Simulation summary

| compound | symmetry | system | theory | remark | result |
|---|---|---|---|---|---|
| reaction Ru(acac)2(CO)2(g) + 6 AlH3(N(CH3)3)(g) → RuAl6(s) + 2 CH3CCC(CH3)O(g) + 6 N(CH3)3(g) + 2 CO(g) + 8 H2(g) + 2 H2O(g) | - | acac: acetylacetonate | ωB97M-V with measured sublimation enthalpies and rev-vdW-DF2's formation energy of the solid | this method missed its lab check | reaction enthalpy at 298 K 3.36 eV |
| orthorhombic MoN | Pnma, no. 62 | germanium impurity atoms dissolved, element-rich limits at μi = μi(pure element) or where a vacancy formation energy reaches zero, other compounds neglected | optB86b-vdW on r2SCAN geometries | the same calculation in r2SCAN missed its lab check; the perfect host can distort, which makes this less sure; this route is in doubt | equilibrium activation energy of diffusion by Mo vacancies, from its most stable site (Mo-rich) 3.17 eV; equilibrium activation energy of diffusion by Mo vacancies, from its most stable site (N-rich) 2.09 eV |
| ordered Hf0.5Zr0.5O2 | Pc, no. 7 | Ga_{Hf}-H_{i} complex, polar orthorhombic phase, Hf and Zr in alternate (001) planes, charge +1, spin 1/2, about C1 symmetry, nucleus: Zr with 7 O at 2.04 to 2.28 Å, 2.14 Å from the atom with the most spin | PBEsol on HSE06 geometries | a lower, rearranged state exists; the isotropic part is numerically unsure by about 3 MHz; the isotropic part lacks core polarization | isotropic ⁹¹Zr hyperfine coupling a 5.89 MHz |
| interstitial F in the subsurface region of the Si-terminated C49 TiSi2(021) surface | - | axes a < c < b, the most weakly bound atom of an adsorbed layer of 9.8 F atoms/nm² (8 per cell), with the others left on the surface, most stable site up to 2.37 Å deep | rev-vdW-DF2 | the real surface would probably be partly covered by its own adatoms; a host atom moved far off its site; metastable, as a structure with a displaced host atom lies lower | height of F above the clean surface's top atoms -1.13 Å; distance from F to the nearest Si 2.02 Å; distance from F to the nearest Ti 2.03 Å; distance from F to the nearest other F of the layer 2.48 Å; Bader charge of F -0.86 e |
| Ga-Zn-O in the amorphous phase (Ga:Zn at. ratio 1:2) | - | Zn atom (bonded to 4 O at 1.93 to 2.04 Å) (the lower in coupling of 2 such), pristine structure from quench run 4 | r2SCAN meta-GGA | such values missed their lab check; a learned potential made the glass | quadrupole coupling C_Q of ⁶⁷Zn -14.4 MHz; field-gradient asymmetry η 0.24 |
| the reaction Ir(CH2CHCHCH2)(Cp)* → Ir(CH2CHCHCH2)* + (Cp)* on Ir(111) precovered with 7.4 O per nm² | - | 1.61 nm² cell | harmonic transition-state theory on optB88-vdW//rev-vdW-DF2 | the same calculation in rev-vdW-DF2 missed its lab check on clean surfaces' barriers; any barrier to entering the layer is left out; DFT didn't follow the whole path; may be too fast, as any rise to the separated fragments isn't counted | log10 of the reaction probability per collision from the gas (300 °C, if the layer doesn't block it) -3.5 |
| polar orthorhombic (Pca21) ZrO2 with Ge on 3.12% of the cation sites and Ti on 3.12% of the cation sites | - | stress-free, one SQS (Zr30GeTiO64), homogeneous switching, polar layers become spacers and spacers become polar | GGA-PBEsol | the same calculation in r2SCAN+rVV10 missed its lab check; real films switch at far lower fields | intrinsic coercive field from the path's steepest slope (forward) 7.5 MV/cm; intrinsic coercive field from the path's steepest slope (backward) 7.7 MV/cm |
| bixbyite Y2O3 | - | F_{O}-V_{O} complex, charge 0, spin 1/2, about C1 symmetry, nucleus: O with 4 Y at 2.22 to 2.32 Å, 4.41 Å from the atom with the most spin | DD-PBE0 on HSE06 geometries | - | isotropic ¹⁷O hyperfine coupling a -10.5 MHz; axial ¹⁷O hyperfine coupling b (A∥ = a + 2b) -1.87 MHz; quadrupole coupling eQVzz/h of ¹⁷O -0.81 MHz; net spin on the atom (in its Voronoi cell) 0.034 electrons |